DFT results

Q: What does PBEsol+D3(BJ) give for Zn substituting for Au in Ba5Au2O8 in I4/mmm (1 in 4)?
A: The total spin moment ms of the cell is 0.991 μ_B and the maximum local spin moment is 0.207 μ_B.

Task: estimate the TASK result for a neutral Sb vacancy (site 2 of 2) in Al4PAsSb2 in I-4 (40-atom cell).
Answer: total spin moment ms of the cell 0.989 μ_B and maximum local spin moment 0.060 μ_B

Task: estimate the MGGAC result for Mn_Ti in cubic strontium titanate in Pm-3m, #221 (1 in 8).
Answer: total spin moment ms of the cell 3.001 μ_B and maximum local spin moment 2.745 μ_B

Q: What does r²SCAN give for neutral V_Na in Na2CsH2F in Immm, #71 (30-atom cell)?
A: The total spin moment ms of the cell is 0.995 μ_B and the maximum local spin moment is 0.126 μ_B.

Q: What does PBEsol give for neutral V_Ca in Mg2CaPAs in P3m1, #156 (45-atom cell) (remark: doubtful: the moment doesn't fit the electron count, so bands are partly filled on this k-mesh)?
A: The total spin moment ms of the cell is 1.242 μ_B and the maximum local spin moment is 0.076 μ_B.

Task: estimate the HSEsol result for a neutral Mg-on-Au antisite (site 3 of 5) in MgMnAu14 in P4/mmm (32-atom cell).
Answer: total spin moment ms of the cell 9.396 μ_B and maximum local spin moment 4.599 μ_B

Task: estimate the AM05 result for neutral Si_i in Al3Co3Si in R-3m, #166 (28-atom cell) (remark: doubtful).
Answer: total spin moment ms of the cell 0.001 μ_B

Q: What does HLE17 give for neutral V_Ga in AlGaFe2 in Fm-3m, #225 (32-atom cell) (remark: doubtful)?
A: The total spin moment ms of the cell is 33.81 μ_B.

Q: What does N12 give for neutral V_La (site 2 of 4) in H-type lanthanum disilicate (44-atom cell)?
A: The total spin moment ms of the cell is 3.001 μ_B and the maximum local spin moment is 0.509 μ_B.

Q: What does PBEsol give for Hg substituting for Li in Li2Cu2TeO6 in C2/m (1 in 8) (remark: doubtful: two programs disagree under PBEsol)?
A: The total spin moment ms of the cell is 0.030 μ_B.

Task: estimate the LDA+U result for Fe_Mg in LiNbO3-type magnesium titanate in R3c, #161 (1 in 8).
Answer: total spin moment ms of the cell 3.998 μ_B and maximum local spin moment 3.760 μ_B

Task: estimate the PBEsol result for neutral V_Pd (site 3 of 4) in Ga2Pd9Mn in P4/mmm, #123 (48-atom cell) (remark: not the ground state; doubtful).
Answer: total spin moment ms of the cell 15.77 μ_B